Computed values

Ag3Ti4S8 (space group R3m) / r2SCAN / mass density 4.40 g/cm³ / energy above the lowest-energy combination of other phases 47 meV/atom / E_coh 4.55 eV per atom
Cr2Zr2TiO12 (space group P-1) / r2SCAN / formation enthalpy -2.6 eV per atom
ZnRe2N4 (space group P6_3/mmc) / r2SCAN / elastic shear modulus 95 GPa / Young modulus 250 GPa
Ca2WTeO8 (space group Pnc2) / a fit to the RPA's screening (on r²SCAN's bands) / reciprocal screening length 1.39 Å⁻¹
NaSc6RhI12 (space group R-3) / r²SCAN+rVV10 / bulk modulus 22 GPa
La6Si2O3N6 (space group P-1) / HSE06 / calculated bandgap 0.9 eV
CuNiPtTe3 (space group C2/m) / r²SCAN+rVV10 / bulk modulus 47 GPa
TiNb4Se8 (space group P6_3/mmc) / r²SCAN+rVV10 / mass density 6.53 g/cm³ / energy above the lowest-energy combination of other phases -19 meV/atom / E_coh 5.28 eV per atom / N(EF) 0.29 per eV per atom
Ni8Ir18Sn (space group Immm), dilute Sn impurity / r2SCAN (remark: with the Sn on Ir) / solution energy E_sol of the solute 0.13 eV / dopant solution energy at the solubility limit 0.64 eV / solute misfit volume ΔV 5.0 Å3 / solute-vacancy binding energy 0.20 eV
MgHf4Nb6Sn4C8 (space group P2/m) / r2SCAN / bulk modulus 141 GPa
FeNi6Al (space group Fm-3m) / r2SCAN / largest atomic magnetic moment 3.25 μ_B / saturation magnetic polarisation Js 0.85 T / magnitude of the spin polarization at the Fermi level 47 % / energetic preference for ferromagnetism over the lowest-lying alternative ordering 44 meV per magnetic atom
CuIn15Te8S16 (space group Cm) / HSEsol / calculated E_gap with SO coupling 0.67 eV / mass density 4.45 g/cm³ / energy above the lowest-energy combination of other phases 86 meV/atom
Ca8Pa7TeF48 (space group Fm-3m) / PBEsol (remark: the magnetic order is undecided) / magnetic moment 0.1 μ_B/atom
MgInO(BO3) (space group Pnma) / HSE06 / calculated minimum direct band gap 4.45 eV
Ag2CuPSe4 (space group I-4) / HSE06+D3 / magnetic moment 0.0 μ_B/atom
Cu3N (space group Pm-3m) / r2SCAN / formation enthalpy 0.2 eV per atom; vs measured: formation enthalpy 17.8 kcal/mol, or 0.193 eV/atom (298 K)
Li2PdAl (1 1 2) surface (space group P4_2/mmc) / r2SCAN / vacuum work function 3.8 eV
In6AlAs7 (space group R3) / DD-r²SCANH with spin-orbit coupling / Eg^dir − Eg (DD-r2SCANH) 0.00 eV
UHf3C4 (space group Cmmm), (021) surface / PBEsol / vacuum work function 3.2 eV
Fe6GaAl (space group Cmmm) / r2SCAN / formation enthalpy -0.1 eV per atom
Ag2MgSn2Cl8 (space group Pnn2) / an optimally tuned hybrid (PBE-based) / tuned fraction of short-range exact exchange 42.7 % / spread of the WF selected for tuning 1.37 Å²
GaSiTe (space group P-3m1) / r²SCAN+D4 / formation enthalpy -0.3 eV per atom
Rb2PdSi5S12 (space group P4/n) / r2SCAN / magnetic moment 0.0 μ_B/atom
Hf19C12Te5 (space group P-62m) / r2SCAN (remark: with most of the surface rearranged) / weighted surface energy γ̄ (Wulff shape) 0.40 J m⁻² / surface area fraction of the dominant form on the equilibrium crystal shape 85 % / particle flatness (Wulff model) 10.17 / elongation of the equilibrium crystal shape 1 / sphericity of the Wulff shape 0.43